DFT results

With r2SCAN on HSE06 geometries, we obtain for a Ti-site vacancy in rutile titanium dioxide (P4₂/mnm, #136) (charge 0, spin 1, about C1 symmetry, nucleus: Ti with 6 O at 1.80 to 2.06 Å, 4.04 Å from the atom with the most spin) (remark: the state is in doubt; the sign means little, as η is near 1) a ⁴⁷Ti quadrupolar coupling constant of -23.0 MHz.
Calculations on a substitutional Ti impurity in silicon (charge -1, spin 1/2, about D2d symmetry, nucleus: Ti with 4 Si at 2.50 Å, part of the defect and with the most spin) with r2SCAN on HSE06 geometries (remark: not checked against measurements; sensitive to the k-mesh) yield a ⁴⁷Ti quadrupolar coupling constant of 12.0 MHz.
Calculations on Cu substituting for Ti in tetragonal strontium titanate (charge -2, spin 1/2, about C1 symmetry, nucleus: Ti with 6 O at 1.80 to 2.06 Å, 3.86 Å from the atom with the most spin) with PBEsol on HSE06 geometries (remark: not checked against measurements; some of the distortion may be the host's own) yield a ⁴⁷Ti quadrupolar coupling constant of -17.0 MHz.
Calculations on a complex of Ti substituting for Si and a C-site vacancy in 4H-silicon carbide (P6₃mc, #186) (4H polytype, charge +1, spin 1/2, on the hexagonal site of C and the quasi-cubic site of Si, about Cs symmetry, nucleus: Ti with 3 C at 2.00 to 2.13 Å, part of the defect and with the most spin) with r2SCAN on HSE06 geometries (remark: not checked against measurements) yield a ⁴⁷Ti quadrupolar coupling constant of 12.1 MHz.
With DD-PBE0 on HSE06 geometries, we obtain for Ti on Hf's site in monoclinic HfO2 (P21/c) (charge +1, spin 1/2, about C1 symmetry, nucleus: Ti with 7 O at 1.88 to 2.24 Å, part of the defect, 2.07 Å from the atom with the most spin) (remark: not checked against measurements) a ⁴⁷Ti quadrupolar coupling constant of 11.4 MHz.
Calculations on a complex of Ti substituting for Si and a N-site vacancy in β-silicon nitride (charge -2, spin 1/2, on the N site with 3 Si at a mean 1.74 Å, about Cs symmetry, nucleus: Ti with 3 N at 2.00 to 2.02 Å, part of the defect and with the most spin) with DD-PBE0 on HSE06 geometries (remark: not checked against measurements) yield a ⁴⁷Ti quadrupolar coupling constant of 46.9 MHz.